Relaxed structures from a DFT study of Hf at the Σ13 (431)[-111] symmetric tilt grain boundary in bcc Mo

They can include metastable forms and reference structures, such as a clean host or a free molecule. Learned potentials proposed many of the starting structures, and made any amorphous part.

A periodic cell (HfMo159), relaxed in r2SCAN with the first 24 atoms held:
160
Lattice="10.9146 0 0 -4.5478 9.2756 0 0 0 25.2111" pbc="T T T"
Mo 1.447 1.663 0.618
Mo 4.175 1.663 0.618
Mo 6.904 1.663 0.618
Mo 9.633 1.663 0.618
Mo -2.049 4.208 0.898
Mo 0.68 4.208 0.898
Mo 3.409 4.208 0.898
Mo 6.138 4.208 0.898
Mo -2.865 6.838 1.715
Mo -0.137 6.838 1.715
Mo 2.592 6.838 1.715
Mo 5.321 6.838 1.715
Mo -0.591 2.2 23.496
Mo 2.138 2.2 23.496
Mo 4.866 2.2 23.496
Mo 7.595 2.2 23.496
Mo -4.323 8.845 24.313
Mo -1.594 8.845 24.313
Mo 1.135 8.845 24.313
Mo 3.864 8.845 24.313
Mo -0.827 6.301 24.593
Mo 1.902 6.301 24.593
Mo 4.63 6.301 24.593
Mo 7.359 6.301 24.593
Mo -3.894 9.24 2.323
Mo -1.166 9.241 2.326
Mo 1.563 9.24 2.324
Mo 4.292 9.24 2.326
Mo -0.269 2.514 2.938
Mo 2.459 2.513 2.938
Mo 5.188 2.514 2.937
Mo 7.917 2.513 2.938
Mo 1.602 4.97 3.45
Mo -1.127 4.971 3.45
Mo 4.33 4.971 3.451
Mo 7.059 4.97 3.452
Mo -2.059 7.471 4.153
Mo 0.671 7.471 4.154
Mo 3.399 7.469 4.152
Mo 6.129 7.472 4.154
Mo 1.573 0.7 4.769
Mo 4.305 0.698 4.766
Mo 7.032 0.701 4.765
Mo 9.759 0.696 4.764
Mo 0.65 3.201 5.37
Mo 3.381 3.2 5.367
Mo 6.109 3.201 5.367
Mo 8.838 3.2 5.371
Mo -0.232 5.687 5.962
Mo 2.498 5.686 5.964
Mo 5.224 5.686 5.963
Mo 7.954 5.687 5.96
Mo -3.894 8.197 6.626
Mo -1.165 8.194 6.624
Mo 1.568 8.191 6.626
Mo 4.295 8.202 6.624
Mo -0.226 1.41 7.225
Mo 2.507 1.405 7.213
Mo 5.231 1.404 7.218
Mo 7.96 1.405 7.218
Mo -1.159 3.914 7.82
Mo 1.577 3.909 7.816
Mo 4.312 3.904 7.814
Mo 7.032 3.91 7.823
Mo -2.066 6.411 8.441
Mo 0.656 6.415 8.443
Mo 3.39 6.404 8.447
Mo 6.115 6.409 8.438
Mo -2.997 8.901 9.124
Mo -0.253 8.904 9.12
Mo 2.461 8.906 9.138
Mo 5.186 8.905 9.137
Mo 0.677 2.094 9.618
Mo 6.155 2.094 9.645
Mo 3.419 2.094 9.654
Mo 8.865 2.094 9.65
Mo 2.526 4.67 10.222
Mo -0.241 4.636 10.272
Mo 5.236 4.641 10.275
Mo 7.948 4.656 10.272
Mo 1.473 7.047 10.899
Mo 6.923 7.043 10.892
Mo -1.252 7.059 10.894
Mo 4.206 7.05 10.9
Mo 2.485 0.289 11.611
Mo 5.216 0.394 11.674
Mo 7.919 0.386 11.676
Mo 10.65 0.397 11.67
Mo -1.075 2.942 11.984
Hf 1.713 2.926 12.028
Mo 7.17 2.947 11.991
Mo 4.494 2.951 12.001
Mo -3.274 7.617 13.224
Mo -0.533 7.62 13.231
Mo 2.188 7.629 13.232
Mo 4.913 7.624 13.227
Mo 0.223 5.1 13.493
Mo 2.969 5.095 13.545
Mo 5.695 5.078 13.504
Mo 8.405 5.083 13.497
Mo 6.507 2.449 14.346
Mo 3.789 2.472 14.35
Mo 9.212 2.452 14.337
Mo 1.005 2.455 14.443
Mo 2.072 0.049 14.934
Mo 4.799 0.045 14.945
Mo 7.53 0.042 14.95
Mo 10.254 0.032 14.948
Mo -1.563 6.772 15.553
Mo 1.163 6.776 15.563
Mo 3.898 6.764 15.552
Mo 6.629 6.769 15.552
Mo -0.716 4.326 16.078
Mo 2.023 4.322 16.091
Mo 4.761 4.311 16.085
Mo 7.482 4.313 16.073
Mo 0.228 1.807 16.783
Mo 2.963 1.806 16.787
Mo 5.686 1.804 16.783
Mo 8.416 1.807 16.78
Mo -3.404 8.579 17.387
Mo -0.679 8.58 17.387
Mo 2.052 8.576 17.388
Mo 4.783 8.578 17.391
Mo -2.487 6.076 17.992
Mo 0.24 6.078 17.992
Mo 2.973 6.075 17.991
Mo 5.7 6.074 17.99
Mo -1.605 3.585 18.584
Mo 1.123 3.588 18.587
Mo 3.853 3.585 18.587
Mo 6.583 3.584 18.585
Mo 2.056 1.071 19.252
Mo 4.788 1.07 19.254
Mo 7.514 1.07 19.254
Mo 10.241 1.067 19.263
Mo -1.612 7.859 19.842
Mo 1.117 7.859 19.842
Mo 3.844 7.856 19.843
Mo 6.575 7.857 19.843
Mo -0.691 5.355 20.444
Mo 2.038 5.355 20.445
Mo 4.768 5.355 20.444
Mo 7.496 5.354 20.442
Mo 2.954 2.85 21.058
Mo 5.682 2.849 21.059
Mo 8.409 2.849 21.06
Mo 0.226 2.85 21.059
Mo 1.156 0.342 21.763
Mo 3.884 0.344 21.76
Mo 6.612 0.343 21.76
Mo 9.342 0.344 21.757
Mo -2.537 7.16 22.273
Mo 0.191 7.161 22.273
Mo 2.921 7.161 22.272
Mo 5.649 7.16 22.272
Mo -1.616 4.608 22.886
Mo 1.112 4.609 22.887
Mo 3.84 4.608 22.886
Mo 6.569 4.609 22.887

A slab (HfMo159), relaxed in r2SCAN with the first 24 atoms held:
160
Lattice="10.9146 0 0 -4.5478 9.2756 0 0 0 36.94" pbc="T T F"
Mo -0.585 2.224 16.757
Mo 2.144 2.224 16.757
Mo 4.873 2.224 16.757
Mo 7.601 2.224 16.757
Mo -4.319 8.871 17.565
Mo -1.59 8.871 17.565
Mo 1.139 8.871 17.565
Mo 3.868 8.871 17.565
Mo -0.819 6.332 17.856
Mo 1.911 6.332 17.856
Mo 4.639 6.332 17.856
Mo 7.368 6.332 17.856
Mo 1.452 1.682 19.084
Mo 4.18 1.682 19.084
Mo 6.909 1.682 19.084
Mo 9.638 1.682 19.084
Mo -2.052 4.222 19.363
Mo 0.677 4.222 19.363
Mo 3.405 4.222 19.363
Mo 6.134 4.222 19.363
Mo -2.862 6.845 20.187
Mo -0.134 6.845 20.187
Mo 2.595 6.845 20.187
Mo 5.324 6.845 20.187
Mo -3.42 7.451 6.494
Mo -0.691 7.451 6.494
Mo 2.038 7.451 6.494
Mo 4.766 7.451 6.494
Mo 0.182 5.032 7.017
Mo 2.91 5.032 7.017
Mo 5.639 5.032 7.017
Mo 8.368 5.032 7.017
Mo 1.143 2.53 7.617
Mo 3.872 2.53 7.617
Mo 6.6 2.53 7.617
Mo 9.329 2.53 7.617
Mo 2.035 0.055 8.109
Mo 4.764 0.055 8.109
Mo 7.493 0.055 8.109
Mo 10.221 0.055 8.109
Mo -1.565 6.816 8.769
Mo 1.163 6.816 8.769
Mo 3.892 6.816 8.769
Mo 6.62 6.816 8.769
Mo -0.678 4.314 9.371
Mo 2.05 4.314 9.371
Mo 4.779 4.314 9.372
Mo 7.508 4.314 9.371
Mo 0.265 1.815 9.998
Mo 2.994 1.815 9.998
Mo 5.722 1.815 9.998
Mo 8.451 1.815 9.998
Mo -3.393 8.612 10.601
Mo -0.665 8.612 10.601
Mo 2.064 8.612 10.601
Mo 4.793 8.612 10.601
Mo -2.491 6.099 11.256
Mo 0.238 6.099 11.256
Mo 2.966 6.099 11.256
Mo 5.695 6.099 11.256
Mo -1.596 3.589 11.849
Mo 1.132 3.589 11.849
Mo 3.861 3.589 11.849
Mo 6.59 3.589 11.849
Mo 2.064 1.085 12.498
Mo 4.793 1.085 12.498
Mo 7.521 1.085 12.498
Mo 10.25 1.085 12.498
Mo -1.613 7.888 13.09
Mo 1.116 7.888 13.09
Mo 3.845 7.888 13.09
Mo 6.574 7.888 13.089
Mo -0.673 5.381 13.7
Mo 2.056 5.381 13.7
Mo 4.784 5.381 13.7
Mo 7.513 5.381 13.7
Mo 0.237 2.875 14.312
Mo 2.966 2.875 14.312
Mo 5.695 2.875 14.312
Mo 8.424 2.875 14.311
Mo 1.164 0.37 15.007
Mo 3.893 0.37 15.007
Mo 6.622 0.37 15.007
Mo 9.351 0.37 15.007
Mo -2.529 7.184 15.521
Mo 0.2 7.183 15.521
Mo 2.929 7.183 15.521
Mo 5.657 7.184 15.521
Mo -1.609 4.633 16.149
Mo 1.12 4.632 16.149
Mo 3.849 4.633 16.149
Mo 6.577 4.631 16.148
Mo -3.889 9.256 20.791
Mo -1.162 9.255 20.793
Mo 1.567 9.256 20.791
Mo 4.295 9.256 20.791
Mo -0.262 2.532 21.416
Mo 2.466 2.532 21.416
Mo 5.195 2.533 21.416
Mo 7.924 2.533 21.417
Mo -1.115 4.992 21.929
Mo 1.614 4.992 21.931
Mo 4.342 4.992 21.927
Mo 7.072 4.993 21.929
Mo -2.046 7.501 22.635
Mo 0.687 7.497 22.63
Mo 3.413 7.501 22.629
Mo 6.142 7.496 22.625
Mo 1.592 0.727 23.245
Mo 4.321 0.729 23.239
Mo 7.05 0.729 23.238
Mo 9.783 0.728 23.242
Mo 0.656 3.234 23.85
Mo 8.84 3.236 23.848
Mo 3.383 3.234 23.852
Mo 6.108 3.236 23.851
Mo -0.216 5.708 24.438
Mo 2.516 5.704 24.442
Mo 5.244 5.715 24.439
Mo 7.969 5.71 24.439
Mo -3.875 8.221 25.106
Mo -1.145 8.213 25.091
Mo 1.576 8.216 25.093
Mo 4.312 8.214 25.089
Mo -0.225 1.449 25.686
Mo 2.504 1.446 25.684
Mo 5.232 1.444 25.683
Mo 7.962 1.45 25.678
Mo 4.324 3.949 26.342
Mo -1.124 3.957 26.333
Mo 1.596 3.959 26.332
Mo 7.053 3.958 26.33
Mo -2.02 6.438 26.934
Mo 0.716 6.445 26.931
Mo 3.437 6.439 26.936
Mo 6.159 6.429 26.937
Mo -2.963 8.926 27.559
Mo -0.252 8.942 27.595
Mo 2.501 8.938 27.552
Mo 5.22 8.944 27.572
Mo 0.728 2.146 28.201
Mo 3.428 2.163 28.173
Mo 6.161 2.164 28.166
Mo 8.888 2.184 28.159
Mo -0.256 4.697 28.807
Mo 2.476 4.682 28.819
Mo 5.207 4.689 28.82
Mo 7.928 4.678 28.819
Mo -1.132 7.09 29.316
Mo 4.308 7.15 29.316
Mo 1.602 7.167 29.328
Mo 7.048 7.151 29.322
Mo 5.269 0.371 29.924
Mo 7.912 0.396 29.922
Mo 10.566 0.385 29.927
Hf 2.462 0.315 30.2
Mo -1.166 2.838 30.441
Mo 4.29 2.811 30.43
Mo 7.046 2.82 30.443
Mo 1.547 2.934 30.45

A slab (HfMo159), relaxed in r2SCAN with the first 24 atoms held:
160
Lattice="10.9146 0 0 -4.5478 9.2756 0 0 0 36.94" pbc="T T F"
Mo -0.585 2.224 16.757
Mo 2.144 2.224 16.757
Mo 4.873 2.224 16.757
Mo 7.601 2.224 16.757
Mo -4.319 8.871 17.565
Mo -1.59 8.871 17.565
Mo 1.139 8.871 17.565
Mo 3.868 8.871 17.565
Mo -0.819 6.332 17.856
Mo 1.911 6.332 17.856
Mo 4.639 6.332 17.856
Mo 7.368 6.332 17.856
Mo 1.452 1.682 19.084
Mo 4.18 1.682 19.084
Mo 6.909 1.682 19.084
Mo 9.638 1.682 19.084
Mo -2.052 4.222 19.363
Mo 0.677 4.222 19.363
Mo 3.405 4.222 19.363
Mo 6.134 4.222 19.363
Mo -2.862 6.845 20.187
Mo -0.134 6.845 20.187
Mo 2.595 6.845 20.187
Mo 5.324 6.845 20.187
Mo -3.424 7.444 6.495
Mo -0.696 7.444 6.495
Mo 2.033 7.444 6.495
Mo 4.761 7.444 6.495
Mo 0.177 5.024 7.018
Mo 2.906 5.024 7.018
Mo 5.634 5.024 7.018
Mo 8.363 5.024 7.018
Mo 1.139 2.522 7.618
Mo 3.867 2.522 7.618
Mo 6.596 2.522 7.618
Mo 9.325 2.522 7.618
Mo 2.031 0.047 8.109
Mo 4.76 0.047 8.109
Mo 7.488 0.047 8.11
Mo 10.217 0.047 8.109
Mo -1.57 6.809 8.769
Mo 1.159 6.809 8.769
Mo 3.888 6.809 8.769
Mo 6.616 6.809 8.769
Mo -0.682 4.307 9.372
Mo 2.046 4.307 9.372
Mo 4.775 4.307 9.372
Mo 7.504 4.307 9.372
Mo 0.261 1.808 9.998
Mo 2.99 1.808 9.998
Mo 5.719 1.808 9.998
Mo 8.447 1.808 9.998
Mo -3.397 8.606 10.602
Mo -0.668 8.606 10.602
Mo 2.06 8.606 10.602
Mo 4.789 8.606 10.602
Mo -2.494 6.094 11.256
Mo 0.234 6.094 11.256
Mo 2.963 6.094 11.256
Mo 5.692 6.094 11.256
Mo -1.599 3.584 11.849
Mo 1.129 3.584 11.849
Mo 3.858 3.584 11.849
Mo 6.587 3.584 11.849
Mo 2.062 1.08 12.498
Mo 4.79 1.08 12.498
Mo 7.519 1.08 12.498
Mo 10.247 1.081 12.498
Mo -1.615 7.884 13.09
Mo 1.114 7.884 13.09
Mo 3.842 7.884 13.09
Mo 6.571 7.884 13.09
Mo -0.675 5.377 13.701
Mo 2.053 5.377 13.701
Mo 4.782 5.377 13.701
Mo 7.511 5.377 13.7
Mo 0.236 2.872 14.312
Mo 2.964 2.872 14.312
Mo 5.693 2.872 14.312
Mo 8.422 2.872 14.312
Mo 1.163 0.368 15.007
Mo 3.892 0.368 15.008
Mo 6.62 0.367 15.008
Mo 9.349 0.368 15.008
Mo -2.53 7.181 15.521
Mo 0.199 7.181 15.521
Mo 2.927 7.181 15.522
Mo 5.656 7.182 15.521
Mo -1.609 4.631 16.148
Mo 1.12 4.632 16.149
Mo 3.848 4.631 16.149
Mo 6.577 4.631 16.149
Mo -3.888 9.252 20.789
Mo -1.164 9.255 20.796
Mo 1.566 9.254 20.792
Mo 4.296 9.255 20.795
Mo -0.263 2.53 21.415
Mo 2.464 2.53 21.417
Mo 5.192 2.53 21.415
Mo 7.921 2.529 21.414
Mo -1.117 4.987 21.93
Mo 1.612 4.989 21.93
Mo 4.34 4.99 21.932
Mo 7.07 4.988 21.932
Mo -2.046 7.494 22.629
Mo 0.684 7.493 22.63
Mo 3.411 7.491 22.624
Mo 6.143 7.495 22.627
Mo 1.586 0.727 23.246
Mo 4.319 0.723 23.24
Mo 7.046 0.724 23.237
Mo 9.774 0.72 23.233
Mo 3.381 3.227 23.849
Mo 6.109 3.227 23.847
Mo 0.653 3.226 23.853
Mo 8.843 3.225 23.852
Mo -0.22 5.7 24.439
Mo 2.508 5.7 24.446
Mo 5.235 5.7 24.442
Mo 7.965 5.7 24.438
Mo -3.879 8.207 25.091
Mo -1.153 8.204 25.089
Mo 1.579 8.201 25.091
Mo 4.312 8.213 25.091
Mo -0.22 1.443 25.703
Mo 2.505 1.439 25.687
Mo 5.224 1.439 25.687
Mo 7.961 1.437 25.678
Mo 1.597 3.948 26.33
Mo 4.328 3.944 26.333
Mo -1.137 3.953 26.33
Mo 7.054 3.951 26.33
Mo -2.02 6.431 26.94
Mo 0.699 6.433 26.938
Mo 3.435 6.418 26.944
Mo 6.16 6.43 26.938
Mo -2.96 8.923 27.572
Mo -0.233 8.928 27.561
Mo 2.494 8.921 27.562
Mo 5.218 8.92 27.564
Mo 0.681 2.146 28.15
Mo 8.873 2.148 28.162
Mo 3.393 2.155 28.212
Mo 6.157 2.15 28.155
Mo -0.231 4.638 28.832
Mo 2.493 4.696 28.796
Mo 5.219 4.666 28.827
Mo 7.935 4.69 28.813
Mo 1.571 7.144 29.324
Mo 4.322 7.149 29.324
Mo 7.025 7.138 29.317
Mo -1.144 7.157 29.32
Mo 2.469 0.316 29.936
Mo 5.194 0.354 29.924
Mo 7.891 0.354 29.917
Mo 10.673 0.401 29.921
Mo -1.239 2.8 30.445
Mo 4.366 2.778 30.442
Mo 7.033 2.786 30.424
Hf 1.528 2.877 30.711

A slab (HfMo159), relaxed in r2SCAN with the first 24 atoms held:
160
Lattice="10.9146 0 0 -4.5478 9.2756 0 0 0 36.94" pbc="T T F"
Mo -0.585 2.224 16.757
Mo 2.144 2.224 16.757
Mo 4.873 2.224 16.757
Mo 7.601 2.224 16.757
Mo -4.319 8.871 17.565
Mo -1.59 8.871 17.565
Mo 1.139 8.871 17.565
Mo 3.868 8.871 17.565
Mo -0.819 6.332 17.856
Mo 1.911 6.332 17.856
Mo 4.639 6.332 17.856
Mo 7.368 6.332 17.856
Mo 1.452 1.682 19.084
Mo 4.18 1.682 19.084
Mo 6.909 1.682 19.084
Mo 9.638 1.682 19.084
Mo -2.052 4.222 19.363
Mo 0.677 4.222 19.363
Mo 3.405 4.222 19.363
Mo 6.134 4.222 19.363
Mo -2.862 6.845 20.187
Mo -0.134 6.845 20.187
Mo 2.595 6.845 20.187
Mo 5.324 6.845 20.187
Mo -3.422 7.448 6.494
Mo -0.694 7.448 6.494
Mo 2.035 7.448 6.494
Mo 4.764 7.448 6.494
Mo 0.179 5.029 7.016
Mo 2.908 5.029 7.016
Mo 5.637 5.029 7.016
Mo 8.365 5.029 7.016
Mo 1.141 2.527 7.617
Mo 3.87 2.527 7.617
Mo 6.598 2.527 7.617
Mo 9.327 2.527 7.617
Mo 2.033 0.052 8.109
Mo 4.762 0.052 8.109
Mo 7.49 0.052 8.109
Mo 10.219 0.052 8.109
Mo -1.567 6.813 8.768
Mo 1.161 6.813 8.768
Mo 3.89 6.814 8.768
Mo 6.619 6.814 8.768
Mo -0.68 4.311 9.371
Mo 2.049 4.311 9.371
Mo 4.777 4.311 9.371
Mo 7.506 4.311 9.371
Mo 0.263 1.812 9.998
Mo 2.992 1.812 9.997
Mo 5.72 1.812 9.997
Mo 8.449 1.812 9.997
Mo -3.395 8.61 10.601
Mo -0.666 8.61 10.601
Mo 2.062 8.61 10.601
Mo 4.791 8.61 10.601
Mo -2.492 6.097 11.255
Mo 0.236 6.097 11.255
Mo 2.965 6.097 11.255
Mo 5.694 6.097 11.255
Mo -1.598 3.587 11.848
Mo 1.131 3.587 11.848
Mo 3.86 3.587 11.848
Mo 6.588 3.587 11.848
Mo 2.063 1.083 12.498
Mo 4.792 1.083 12.498
Mo 7.52 1.083 12.498
Mo 10.249 1.083 12.498
Mo -1.614 7.886 13.09
Mo 1.115 7.886 13.089
Mo 3.844 7.886 13.089
Mo 6.572 7.886 13.089
Mo -0.675 5.38 13.7
Mo 2.054 5.38 13.7
Mo 4.783 5.38 13.7
Mo 7.511 5.38 13.7
Mo 0.237 2.874 14.311
Mo 2.965 2.874 14.311
Mo 5.694 2.874 14.311
Mo 8.423 2.874 14.311
Mo 1.164 0.369 15.007
Mo 3.892 0.369 15.007
Mo 6.621 0.369 15.007
Mo 9.35 0.369 15.007
Mo -2.529 7.183 15.521
Mo 0.199 7.183 15.521
Mo 2.928 7.183 15.521
Mo 5.656 7.183 15.521
Mo -1.61 4.632 16.148
Mo 1.119 4.632 16.148
Mo 3.848 4.632 16.148
Mo 6.577 4.631 16.147
Mo -3.89 9.256 20.795
Mo -1.159 9.254 20.792
Mo 1.568 9.255 20.792
Mo 4.296 9.256 20.794
Mo -0.26 2.532 21.414
Mo 2.467 2.532 21.415
Mo 5.197 2.531 21.415
Mo 7.923 2.531 21.413
Mo -1.116 4.989 21.927
Mo 1.612 4.993 21.935
Mo 4.343 4.991 21.931
Mo 7.07 4.993 21.93
Mo -2.04 7.497 22.631
Mo 0.687 7.495 22.636
Mo 3.413 7.496 22.632
Mo 6.143 7.495 22.628
Mo 1.592 0.726 23.237
Mo 4.321 0.727 23.241
Mo 7.049 0.727 23.244
Mo 9.773 0.728 23.241
Mo 3.385 3.232 23.845
Mo 6.116 3.23 23.848
Mo 8.844 3.24 23.845
Mo 0.656 3.236 23.85
Mo 2.516 5.707 24.443
Mo 5.234 5.708 24.446
Mo 7.973 5.706 24.437
Mo -0.214 5.713 24.451
Mo -3.878 8.215 25.084
Mo -1.149 8.213 25.093
Mo 1.581 8.208 25.094
Mo 4.307 8.209 25.091
Mo -0.229 1.442 25.676
Mo 2.508 1.444 25.685
Mo 5.229 1.445 25.684
Mo 7.957 1.438 25.69
Mo -1.137 3.947 26.332
Mo 1.599 3.951 26.321
Mo 4.335 3.954 26.322
Mo 7.055 3.951 26.33
Mo -2.027 6.438 26.935
Mo 0.708 6.429 26.938
Mo 6.171 6.433 26.923
Mo 3.412 6.444 26.98
Mo -2.963 8.945 27.558
Mo -0.209 8.91 27.595
Mo 5.233 8.933 27.566
Mo 2.503 8.951 27.57
Mo 0.697 2.157 28.161
Mo 3.428 2.163 28.156
Mo 6.153 2.169 28.17
Mo 8.895 2.17 28.167
Mo 2.515 4.608 28.786
Mo -0.252 4.696 28.811
Mo 5.23 4.678 28.822
Mo 7.931 4.669 28.819
Mo -1.213 7.144 29.323
Mo 4.397 7.164 29.333
Mo 7.046 7.155 29.312
Hf 1.589 7.1 29.633
Mo 2.434 0.388 29.933
Mo 7.914 0.385 29.915
Mo 10.651 0.392 29.932
Mo 5.15 0.45 29.956
Mo -1.152 2.809 30.441
Mo 1.571 2.811 30.432
Mo 7.036 2.813 30.447
Mo 4.316 2.807 30.458
